Computed values

Calculations on the [Cu(C10H13N2O8)(H2O)]²⁻ dianion in the aqueous phase (distorted tetrahedral, singlet, ligand bound by 1 amine N and 2 carboxyl O, protonated at amine N; ligand, in any protonation state: ethylenediaminetetraacetate) with B3LYP-D4/C-PCM with no outer waters yield a d_min(Cu–O_carboxyl) of 2.073 Å, a longest Cu–O coordination bond length to a carboxyl donor atom of 2.158 Å, a Cu-N(amino) bond length of 2.275 Å and a Cu–O(water) bond distance of 2.054 Å.